DFT results

formula & symmetry & system & theory & result \\
\hline
Tl2OsCl3Br3 & Fmm2, orthorhombic & biaxially strained by +2.4% in the (001) plane & SevenNet-l3i5 (machine-learned potential) & E_strain 1.315 meV per atom; average of the two in-plane principal stresses (tension taken as positive) 0.268 GPa \\
Sn8S2Se3Te3 & Pmm2, orthorhombic & biaxially strained by +2% in the (010) plane & SevenNet-0 (machine-learned potential) & E_strain 3.085 meV per atom; average of the two in-plane principal stresses (tension taken as positive) 0.818 GPa \\
BiSb3Se4Te2 & Pm, monoclinic & biaxially strained by +3% in the (001) plane & PBE+D3 & E_strain 11.87 meV per atom; average of the two in-plane principal stresses (tension taken as positive) 2.040 GPa \\
Bi2GaInS6 & P-6m2 & +1.5% uniaxial strain along [0001] & GGA-PBEsol & E_strain 0.834 meV per atom; tension-positive uniaxial stress 0.768 GPa \\